Calculated properties

| formula | space group | functional | remark | magnetic moment [μB/atom] |
|---|---|---|---|---|
| tetragonal Pd$_{2}$CoHf | P4/mmm | GGA-PBEsol | - | 0.19 |
| hexagonal Ti$_{6}$Ge | P$\bar{6}$m2 | r²SCAN | - | 0.02 |
| orthorhombic Tm$_{2}$Sr$_{3}$Si$_{5}$ | Cmcm | r²SCAN | 4f moments left out | 0.00 |
| orthorhombic indium suboxide (In$_{2}$O) | Cccm | r²SCAN | - | 0.00 |
| rhombohedral Fe$_{8}$Ge | R$\bar{3}$ | r2SCAN+rVV10 | - | 2.28 |
| monoclinic sulfur (S) | C2 | rev-vdW-DF2 | - | 0.00 |
| trigonal nickel monocarbide (NiC) | P$\bar{3}$m1 | r2SCAN+rVV10 | the magnetic order is undecided | 0.40 |
| orthorhombic PtLiH$_{3}$ | Cmcm | r²SCAN | - | 0.00 |
| monoclinic IrAu$_{2}$O$_{3}$ | Pm | r²SCAN | the magnetic order is undecided | 0.01 |
| cubic Al$_{3}$Fe$_{3}$Ge$_{4}$ | Im$\bar{3}$m | r²SCAN | - | 0.00 |
| orthorhombic La$_{3}$Si$_{3}$Sb | Cmcm | r²SCAN | the magnetic order is undecided | 0.05 |
| YFe2Ge2 | I4/mmm | GGA-PBEsol | - | 0.00 |
| VSi2 | Fddd | r²SCAN | - | 0.00 |
| orthorhombic PdCuO$_{2}$ | Cmme | r2SCAN+U | - | 0.00 |
| LiSc2O3 | Cmcm | r²SCAN | - | 0.00 |
| Ni3Si4O10(O2)2 | P-1 | r2SCAN+U | - | 0.00 |
| GdIn3O6 | I212121 | r²SCAN | - | 0.00 |
| tetragonal SnNiCaN$_{2}$ | P4/nmm | r²SCAN | - | 0.00 |
| rhombohedral ditungsten trinitride (W$_{2}$N$_{3}$) | R$\bar{3}$c | r²SCAN | - | 0.00 |
| monoclinic WMn$_{2}$O$_{7}$ | C2/m | r2SCAN+U+rVV10 | - | 0.00 |
| monoclinic TiCuBiO$_{4}$ | P2$_{1}$/c | r2SCAN+rVV10 | - | 0.00 |
| Ca7B2 | P-3m1 | r²SCAN | the magnetic order is undecided | 0.02 |
| monoclinic SnP$_{2}$S$_{7}$ | P2/c | r2SCAN+rVV10 | - | 0.00 |
| monoclinic GeNbSbO$_{5}$ | P2$_{1}$ | r2SCAN+rVV10 | - | 0.00 |